{"formula": "unsupported (101) nanosheet comprising 6 cationic layers of t-HfO2 (P42/nmc)", "case": "indexed on a 3.6 × 3.6 × 5.2 Å cell, bare, doped with 1 Y for Hf and 1 interstitial H per 45 Å² cell, dopants in the outermost cation layer", "xc": "LDA on r²SCAN+rVV10 geometries", "remark": "not checked against measurements; the doped film is only metastable", "solution energy (taking up bixbyite Y2O3 and H2O and giving off monoclinic HfO2) [eV per Y]": -2.132, "Δ(E_vac,near − E_vac,far) on doping (faces near to and far from the dopants) [eV]": -1.45}
{"formula": "substrate-free Hf0.5Zr0.5O2 film with a thickness of 6 cation layers, cut parallel to the (100) plane of the polar Pca21 crystal", "case": "polar axis c, Hf and Zr in alternate planes, 1×2 cell, bare, doped with 2 Y for Hf and 1 O vacancy per 51 Å² cell, dopants in the second cation layer at the face with the lower vacuum level before doping", "xc": "r²SCAN+rVV10", "remark": "not checked against measurements; the doped film is only metastable", "solution energy relative to bixbyite Y2O3 and monoclinic HfO2 [eV per Y]": 0.553, "change in vacuum level difference upon doping (initially higher-E_vac face minus initially lower-E_vac face) [eV]": 0.39}